When Sc8As3Se4 (C2/m) is calculated with mBEEF, the density of states within about 0.4 eV of the Fermi energy is 0.469 states/eV per atom.

We ran rVV10 on a 2D slab of Nb5Se2 (I4/mmm) (1L) and found that its electron work function is 4.22 eV.

When Hf2TaS3Se3 (R3) is calculated with rVV10, the enthalpy of formation is -1.27 eV per atom.

When HgCdMg2Se4 (I-42m) is calculated with MACE-MPA-0 (machine-learned potential), the compression modulus is 41 GPa.

When S_Te in Ag2Te2Se (P-1) (sublattice concentration 1/14) is calculated with HSE06 hybrid DFT, the density of states within about 0.4 eV of the Fermi energy is 0.432 states/eV per atom.

We ran WC on a neutral Sb antisite on the Lu site in ClLuO4Sb2 (P4/mmm) (supercell size: 32 atoms, reference: pure elements) (remark: doubtful: it includes the strain energy of another functional's geometry) and found that its E_form is 7.23 eV.

We ran HISS on O_N in AlGa3N3P (R3m) (sublattice concentration 1/12) and found that its computed occupied-unoccupied gap is 0.522 eV and its maximum local spin moment is 0.062 μB.

We ran rev-vdW-DF2 on BiSb7S12 (Pm) and found that its reciprocal of the direction-averaged inverse hole effective mass is 2.140 m_e and its energy of mixing ΔE_mix (reference states: Sb2S3 and Bi2S3, both in space group Pnma) is 1.584 meV atom⁻¹.

We ran HSE06+D3(BJ) on a 2D slab of Ga4In2Te3S3 (Cm) (1L) (remark: doubtful) and found that its ionization energy is 6.00 eV.

When Pt2CoSi3 (P2_1/m) is calculated with BEEF-vdW, the density of states within about 0.4 eV of the Fermi energy is 0.279 states/eV per atom.

When Br_O (site 3 of 3) in NbCsP2O8 (C2/m) (sublattice concentration 1/24) is calculated with DFT (PBEsol), the net spin magnetization integrated over the cell is 1 μB and the maximum local spin moment is 0.314 μB.

We ran DFT (PBEsol) on Y substituting for Lu in LuPdSn (P31m) (1 in 9) and found that its density of states within about 0.4 eV of the Fermi energy is 0.391 states/eV per atom.

When Ta_Nb (next to 6 Mo, 6 Nb and 2 W) in Mo5W2Nb5 (C2/m) (sublattice concentration 1/15) is calculated with r2SCAN meta-GGA, the density of states within about 0.4 eV of the Fermi energy is 0.585 states/eV per atom.

When a neutral O vacancy in zircon-type ScAsO4 (I41/amd) (36-atom cell) is calculated with WC, the computed largest spacing between adjacent energy levels near the Fermi level is 2.980 eV and the computed occupied-unoccupied gap is 2.980 eV.

When the (11-20) surface of MgCd2S2Te (P3m1) (8.5 Å film) is calculated with HSE06 hybrid DFT, the surface energy σ is 0.28 J/m².

We ran HSE12+SOC on BiSO3F (010) (P2_1/m) (t_film = 14.2 Å) and found that its ionization energy is 7.43 eV.